Simulation summary

Crystal & Space group & System & Functional & Remark & Result \\
\hline
a bilayer of GaSe-type Ga2SSe (S-Ga-Ga-Se from the bottom) with its upper layer shifted 1/6 of the cell's long diagonal from AbbA AccA stacking & - & sites lettered from the bottom, anions in capitals, AbbA BaaB is at 1/3 & r2SCAN+rVV10 & not checked against measurements & E − E(AbbA BaaB) 39.96 meV per unit cell; d_int (distance between the layers' facing atomic planes) 3.616 angstrom; electrostatic potential jump from the vacuum below to the vacuum above 441.4 mV \\
amorphous-phase GeO2 & - & one HF molecule, at one cell's bottleneck, in a ring of 9 Ge and 9 O atoms, centred 2.08 Å from the nearest atom of the undisturbed glass, closest contact H to O 2.19 Å & r2SCAN+rVV10 & a learned potential made the glass & length of the jump through the saddle point 2.2 angstrom; maximum net displacement of a glass atom in the jump over the barrier 0.6 angstrom; single-hop migration barrier from the shallower site (coarser settings) 0.20 eV; Em of that single hop from its lower-energy site (coarser settings) 0.21 eV \\
pristine (110) facet of Mo & - & ordered monolayer of the thiol C11H25NS (R-SH → RS* + ½ H2, R = 11-aminoundecyl), 3.58 molecules/nm², 1 per cell & r2SCAN+rVV10 on rev-vdW-DF2 geometries & this kind of calculation missed its lab check; such changes were mostly too negative & work function shift ΔΦ on coating -2.46 eV \\
Ga-P co-doped m-Hf0.5Zr0.5O2 (P21/c), 3.12 cat% Ga and 3.12 cat% P & - & 0 GPa, Hf15Zr15GaPO64 quasirandom supercell, single configuration & PBEsol & - & average low-frequency dielectric constant at constant strain 19.3; smallest eigenvalue of the static εr tensor at zero strain change 16.3; intermediate principal static κ at fixed strain 19.7; ε_max^S (static, largest principal value) 21.8 \\
H-terminated Ge(111) (one H per surface Ge atom) & - & etch step (*Ge)GeCl3 + HF(g) → *GeH + GeCl3F(g) (HF breaking the last Ge-Ge back bond), periodic slab with a lateral area of 1.25 nm² & HSE06-D3(BJ)//r2SCAN+rVV10 & its k-points omit Γ, so the gap may be too wide & slab LUMO energy vs. vacuum after reaction, with any gas-phase product removed -3.05 eV \\
cleavage by aqueous H3PO4 of the P–O bond in the PSG cluster model PO(OH)2-OPO(OH)2 & - & with 3 extra explicit water molecules and 1 M etchant, via an associative route & ωB97M-V/SMD//B3LYP-D4 & this method missed its lab check & Gibbs free energy of association of the separated reactants into the reactant complex at 25 °C -21.5 kJ mol⁻¹; relative Gibbs energy of TS1 (P-O bond forming and H transfer, 25 °C, separated reactants taken as zero) 81.0 kJ mol⁻¹; ΔGIM relative to the sum of the isolated reactants (adduct intermediate, T = 25 °C) 66.3 kJ mol⁻¹; ΔG_TS2 (P-O breaking + H transfer, T = 25 °C, relative to the free reactants) 67.2 kJ mol⁻¹; free energy of the product complex with respect to the isolated reactants at 25 °C -10.8 kJ mol⁻¹ \\
N2H4 adsorbed on Rh(111) precovered with 1.9 (Cp) per nm² & - & 1.57 nm² cell & optB88-vdW//rev-vdW-DF2 & the same calculation in rev-vdW-DF2 missed its lab check on clean surfaces; the clean surface's cell may differ in width & change in adsorption energy relative to the clean surface (positive = weaker binding) 0.29 eV \\
freestanding Hf0.5Zr0.5O2 membrane with (001) faces and 6 cation layers, derived from the polar oIII polymorph (Pca2_1) & - & polar axis c, Hf and Zr in alternate planes, 1×2 cell, with 2 × (OH⁻ added on the positive face and H⁺ added on the negative face), doped with 1 Ta for Hf and 1 N for O per 53 Å² cell, dopants in the outermost cation layer at the polarization's positive face & LDA on r2SCAN+rVV10 geometries & not checked against measurements; includes a lasting rearrangement of the host & solution energy for uptake of monoclinic TaON and release of monoclinic HfO2 -0.671 eV per Ta \\
zinc-blende SiC & - & Si interstitial, 3C polytype, charge +3, spin 1/2, about C3v symmetry, nucleus: C with 4 Si at 1.87 to 1.91 Å, 4.73 Å from the atom with the most spin, mean of 3 alike & r2SCAN on HSE06 geometries & the cell is far too small for this state; in a test radical the isotropic part was over 25% off the all-electron value & ¹³C Fermi contact term a 22.1 MHz; dipolar ¹³C hyperfine coupling constant T (A∥ = a_iso + 2T) 0.04 MHz \\
bare alpha-MoO3(010) & - & ligand transfer O* + WOF4 → O-WOF3* + F*, which hands F to a top Mo atom (originally bonded to 6 O), lateral cell area of 1.29 nm² & ωB97M-V//r2SCAN+rVV10 & not checked against measurements; a higher saddle may lie on the way; a lower path may exist; the slab may be too thin & reaction barrier with respect to the adsorbed reactant 1.25 eV; ETS − E_separated reactants 0.60 eV; activation energy of the reverse reaction 0.20 eV; highest overall barrier between any state and a later state on the energy profile 1.25 eV \\
interstitial O near the interfaces of the ZrO2/SiO2/Si(001) structure & - & 1.5 Å into the amorphous SiO2 from interface 3, the second interface of SiO2 with ZrO2, bonded to 1 O + 1 Si at charge 0, bonded to 2 Si at charge -2 & HSE06 & one site in one model; shallow levels aren't counted & most stable charge state over the full Si bandgap -2 e \\
Au & Fm-3m, No. 225 & tungsten replacing gold at the 60-degree (1/2)⟨110⟩ dislocation, Burgers vector b = 1/2⟨110⟩, ξ = ⟨110⟩, glide on (111), linear defect density of 1 per 8.7 Å & PBEsol & - & separation between the most favourable binding site and the centre of the dislocation core 5.8 angstrom \\
Ni & Fm-3m & interstitial He, in the lowest form on its migration path & PBEsol & - & local magnetic moment on the solute atom 0.0 μB; difference in total spin moment between the defective and perfect supercells, M(defect) − M(perfect) -0.8 μB \\
amorphous Y2Si2O7 & - & reaction Y-O + NH3 → Y-NH2 + H-O of one molecule with one Y-O bond, at one 2.37 Å bond picked as typical, with the attacked Y bonded to 7 O, and the leaving O to 1 Si and 2 Y at angles of 87° and 129° to the bond, in the product & r2SCAN+rVV10 & a learned potential made the glass; other bonds change too; the attacked bond doesn't fully break & net charge on the attacked Y by Bader partitioning 2.30 e; Bader charge q(O) of the leaving atom -1.44 e; Bader charge on the N atom of the molecule -1.52 e; partial charge (Bader) on the transferred H 0.63 e \\
gaseous La(iPr-fmd)3 & - & name: tris(N,N'-diisopropylformamidinato)lanthanum & ωB97M-V without VV10//ωB97X-D3(BJ) & not checked against measurements & orientationally averaged static electronic polarizability 52.4 Å³ \\
Ru2Al3 & I4/mmm, No. 139 & vacancy-assisted Pd migration, replacing ruthenium, with a ruthenium-site vacancy as its partner & r2SCAN & - & QB(Pd, TS) from Bader charge analysis -2.10 e; m_Pd at the TS 0 μB; defect relaxation volume in the saddle-point configuration 5.3 Å³; minimum Pd-Al distance at the transition state 2.54 angstrom; minimum Pd-Ru distance at the transition state 2.99 angstrom \\